Calculated properties

Task: estimate the PBE+D3(BJ) result for GeSSe (P21/m).
Answer: average Ge-site bond length (6 nearest neighbors) 2.495 angstrom

Q: What does PBEsol give for AuCu3Ge4 (P2/m)?
A: The average Ge-site bond length (6 nearest neighbors) is 2.562 angstrom.

Task: estimate the PBEsol result for Mg4GeSnO8 (P2/m).
Answer: average Ge-site bond length (6 nearest neighbors) 1.937 angstrom